Simulation summary

Q: What does transition-state theory on r²SCAN+rVV10 give for the reaction O-H* + HfCp(OMe)3 → O-Hf(C5H5)(OMe)2* + MeOH (HfCp(OMe)3 = (cyclopentadienyl)trimethoxohafnium) at a full inhibitor layer of acetic acid (bound by AcOH + OH* → C2H3O2* + H2O; 3.4 per nm²) on amorphous SiO2 with 4.1 OH per nm² (1.45 nm² cell, gas at 10 Pa) (remark: not checked against measurements; one patch of a glass that a learned potential made; the slab has a lower form; with estimated vibrations)?
A: The kB T² d ln k/dT for the reaction from the adsorbed state at 250 °C is 0.44 eV, the log10(A / s⁻¹) for the reaction from the adsorbed state at 250 °C is 13.1, the log k (base 10, k in s⁻¹) for the surface reaction from the adsorbed state at 250 °C is 8.9, the log10 of the rate constant of the reverse reaction in s⁻¹ at 250 °C is 10.0 and the lg of the reactive collision probability at the surface at 250 °C is -6.6.

Q: What does transition-state theory on rev-vdW-DF2//r²SCAN+rVV10 give for the reaction N-H* + Hf(MeCp)2Me(OMe) → N-Hf(MeCp)2(OMe)* + CH4 (Hf(MeCp)2Me(OMe) = methoxo(methyl)bis(methylcyclopentadienyl)hafnium) at a full inhibitor layer of acetylacetone (enol) (bound by Hacac + NH2* → C5H7O2* + NH3; 3.4 per nm²), less one molecule per cell, on amorphous Si3N4 with 4.3×10¹⁴ cm⁻² NH2 and 4.3×10¹⁴ cm⁻² NH (1.16 nm² cell, gas at 10 Pa) (remark: not checked against measurements; an unconfirmed saddle; its edge-sharing tetrahedra may be unusually reactive; one patch of a glass that a learned potential made; the slab has a lower form; with estimated vibrations)?
A: The kB T² d ln k/dT for the reaction from the adsorbed state at 250 °C is 2.12 eV, the log k (base 10, k in s⁻¹) for the surface reaction from the adsorbed state at 250 °C is -10.2, the log10 of the rate constant of the reverse reaction in s⁻¹ at 250 °C is 4.1 and the lg of the reactive collision probability at the surface at 250 °C is -22.3.